First-principles data

| formula | space group | case | measured | theory | result |
|---|---|---|---|---|---|
| NbRh2NaO6 | P-31m, #162 | - | - | r2SCAN | ΔE_f -1.64 eV atom⁻¹ |
| NiGa2Nb8Te8 | I222 | - | - | r2SCAN+rVV10 | rigidity modulus 25 GPa; Young's modulus E 62 GPa |
| ZnCo2Zr | Fm-3m, #225 | - | - | r2SCAN | ρ_calc 8.19 g/cc; energy relative to competing phases 34 meV/atom; cohesive energy per atom 4.38 eV atom⁻¹; electronic density of states at the Fermi level N(E_F) 0.42 per eV per atom |
| Zn7MgSe8 | F-43m, #216 | - | - | HSE06 | theoretical electronic band gap 2.49 eV |
| Ti3Fe8O16 | P-1, #2 | - | - | r2SCAN+U | compression modulus 123 GPa |
| ZnNaP | P6_3/mmc, #194 | - | - | r2SCAN | mean atomic volume 19.9 Å³ per atom |
| BiSbS3 | Pnma | - | - | HSE06+D3 | ΔE_f -0.37 eV atom⁻¹ |
| IrSnTeSe6 | P-3m1, #164 | - | - | r2SCAN+rVV10 | net magnetization 0.00 μB per atom |
| ZnNi5 | Pmmn, #59 | - | - | r2SCAN | highest magnetic moment on any atom 0.68 Bohr magnetons; μ_0M 0.50 T; magnitude of the spin polarisation P at the Fermi energy 65 %; energy gain of the FM state over the most stable alternative spin configuration 27 meV per magnetic atom |
| BeSc2SiN4 | P21 | - | - | r2SCAN | ΔE_f -1.61 eV atom⁻¹ |
| lithium metaborate (LiBO2) | P4_12_12, #92 | (100) facet | - | r2SCAN | VBM depth below vacuum 6.16 eV |
| Ni9O10 | P-1, #2 | - | - | r2SCAN+U | ρ_calc 6.39 g/cc; energy relative to competing phases 42 meV/atom |
| AlNi24Fe3Si4 | Pm-3m, #221 | (100) facet | - | r2SCAN | γ_surf 2.50 J/m² |
| magnesium selenide (MgSe) | Pnma, #62 | - | MgSe (zinc blende, F-43m): band gap 4.05 eV (300 K); MgSe (zincblende, F-43m): band gap 4.0 eV | HSE06 | theoretical smallest direct band-gap energy E_g,dir 3.28 eV; theoretical band gap including spin-orbit coupling 3.24 eV |
| Pd3Sc2S6 | C2/m | - | - | HSE06 | theoretical electronic band gap 0.79 eV |
| NiLa4Sb5 | P4/nmm, #129 | - | - | r2SCAN+rVV10 | ΔE_f -1.20 eV atom⁻¹ |